Calculated properties

Within r2SCAN+rVV10, RbAuP in Cmce is found to have a calculated lowest direct energy gap with spin–orbit effects of 1.40 eV. UCdBi2 in P4/mmm, #123 was studied in r2SCAN+rVV10, where its formation energy per atom equals -0.2 eV atom⁻¹. Sc2ZrPd4Si4 in Immm was studied in r2SCAN meta-GGA, where its Sc 3d projected DOS at the Fermi level (states/eV per Sc atom) equals 0.75, its Zr 4d projected DOS at the Fermi level (states/eV per Zr atom) equals 1.34, its Pd 4d projected DOS at the Fermi level (states/eV per Pd atom) equals 0.37 and its Si 3p projected DOS at the Fermi level (states/eV per Si atom) equals 0.43. Na2InCrS4 in P2/m was studied in r2SCAN meta-GGA, where its average Na Bader charge equals 0.86 e, its average In Bader charge equals 1.46 e, its average Cr Bader charge equals 1.45 e and its average S Bader charge equals -1.16 e.